Simulation summary

At the r2SCAN meta-GGA level, La2ScInO (space group #123) shows a heat of formation of -1.55 eV/atom.
According to HSE06 hybrid DFT, MgLaCuAu (space group R3m) has a density of states within about 0.2 eV of the Fermi energy of 0.625 states/eV per atom and an average Fermi velocity of 5.616 10⁵ m/s.
According to DFT (PBEsol), Ti4WCo5 (space group #123) has a density of states within about 0.2 eV of the Fermi energy of 1.091 states/eV per atom and a largest local magnetic moment (spin contribution) of 0.387 μB.
At the HSE12s level, TaNiSi (space group #216) (at 15 GPa) shows a calculated band gap E_g of 0.00 eV.